The γ-line for a rigid shift of 1/3[2$\bar{1}$$\bar{1}$0] on the (01$\bar{1}$0) plane of CoSn (space group P6/mmm) (slip between atomic layers separated by 1.51 Å) was studied in RPBE on r2SCAN geometries (remark: not checked against measurements), where its unstable stacking fault energy (relaxed only along the normal) equals 1213 mJ/m².